{"formula": "monoclinic ZrO2(-111) hydroxylated to 4.5 bridged OH groups/nm²", "case": "surface Zr atom (bonded to 6 O, and to O of the adsorbate; 1.6 Å below the adsorbate-free surface's top heavy atom; one of 2 alike) beside intact adsorbed acetylacetone (enol), at a coverage of 0.75/nm²", "xc": "PBEsol ΔSCF on r2SCAN+rVV10 geometries", "remark": "its lab check passed, but had no case like this; at best metastable, as a reacted form is lower; a bond of the surface opens; less sure for a transition metal in a compound", "zirconium 3d5/2 core-electron binding energy shift (ΔCEBE) from the same level in the substrate [eV]": -0.21}